Computed values

diffusion of C along the (11-21)[1-100] symmetric tilt GB in hcp Ru was studied in r²SCAN (remark: this method missed its lab check), where its segregation energy from its most stable site in bulk Ru (negative if bound) equals -0.34 eV.

N diffusion along the coincidence interface of Ru(0001) with Ti-terminated TiN(111) (matched at 16:13 surface cells, rotated by 13.9°, TiN strained by 0.3% and 0.3%) was studied in PBEsol (remark: the same calculation in r2SCAN missed its lab check; an idealized interface), where its segregation energy from its most stable site in bulk Ru (negative if bound) equals -2.97 eV.